{"formula": "initially clean monoclinic HfO2(-111) with 3.1 × 10¹⁴ O atoms per cm² replaced, each by 2 Br atoms", "case": "simulation cell with a 1.31 nm² cross-section parallel to the surface", "xc": "r²SCAN+rVV10", "mean Bader charge before the modification (surface Hf bonded to 1 Br of the added atoms) [e]": 2.69, "mean Bader charge after the modification (surface Hf bonded to 1 Br of the added atoms) [e]": 2.66, "mean length of the intact back bonds to O before the modification (surface Hf bonded to 1 Br of the added atoms) [Å]": 2.149, "mean length of the intact back bonds to O after the modification (surface Hf bonded to 1 Br of the added atoms) [Å]": 2.127}